DFT results

r²SCAN predicts that holmium(III) sulfide (Pnma) has a largest phonon frequency in the Brillouin zone of 348 cm-1, an average phonon wavenumber of 190 cm-1, a Debye temperature from the mean phonon frequency of 364 K, a maximum phonon gap of 11 cm-1, a zero-point energy (ZPE) of 35.3 meV/atom and a constant-volume specific heat capacity at 298 K of 0.270 J g⁻¹ K⁻¹.
r²SCAN gives L12 Pt3Ag (Pm-3m) a largest phonon frequency in the Brillouin zone of 205 cm-1, an average phonon wavenumber of 121 cm-1, a Debye temperature from the mean phonon frequency of 232 K, a maximum phonon gap of 0 cm-1, a zero-point energy (ZPE) of 22.5 meV/atom and a constant-volume specific heat capacity at 298 K of 0.139 J g⁻¹ K⁻¹.
r²SCAN predicts that CuAl5Se8 (P-42m) has a largest phonon frequency in the Brillouin zone of 426 cm-1, a frequency of the uppermost LO branch as q → 0 of 426 cm-1, an average phonon wavenumber of 203 cm-1, a Debye temperature from the mean phonon frequency of 390 K, a maximum phonon gap of 65 cm-1 and a zero-point energy (ZPE) of 37.8 meV/atom.
r²SCAN gives MnOS₆Y₄ (P6₃mc) a largest phonon frequency in the Brillouin zone of 462 cm-1 and a frequency of the uppermost LO branch as q → 0 of 462 cm-1.